DFT results

HSE06 predicts that Ti2MnF9 [C2/m] has a maximum absolute local magnetic moment on Mn (atomic-sphere integration) of 4.25 μ_B and a maximum absolute local magnetic moment on Ti (atomic-sphere integration) of 0.38 μ_B.
r2SCAN predicts that Ti3PN [Cmcm] has an atomic volume of 12.6 Å³/atom.
r2SCAN predicts that CaGe2 [P-3m1] has a G-modulus of 42.4 GPa, an elastic modulus (E) of 102 GPa, a Poisson's coefficient ν of 0.20, a density of 4.34 g/cm^3, a bulk modulus of elasticity of 56.9 GPa and an A^U of 0.12.
r2SCAN+rVV10 gives YCa4Se5 [I4/mmm] a ratio of absorption cross-section to particle volume for a small sphere suspended in water at wavelengths of 400 to 700 nm of 1.4 μm²/μm³ and a ratio of absorption cross-section to particle volume for a small sphere suspended in water at wavelengths of 700 to 1350 nm of 19 μm²/μm³.
r2SCAN gives URbO3F [P2_1/m] a me* of 27.00 m₀.
r2SCAN+rVV10 predicts that UK2RbTe4 [P2/m] has a shortest U–Te bond length of 2.92 angstrom, a shortest K–Te bond length of 3.39 angstrom and a shortest Rb–Te bond length of 3.50 angstrom.
r2SCAN+rVV10 shifted to the HSE06 gap gives Ba2TlNaBr6 [R3] a direct absorption onset at α = 1 μm⁻¹ of 4.91 eV, a theoretical onset energy in excess of the band gap Eg of 0.01 eV, a direct absorption onset at α = 10 μm⁻¹ of 5.22 eV, an α at 589 nm (direct transitions only) of 0.00 per μm and an ideal solar conversion efficiency of a 0.5 micron thick PV cell without phonon-assisted absorption of 0.0 %.
r2SCAN+rVV10 predicts that CdBiCl [Cm] has a theoretical band gap of 0.62 eV.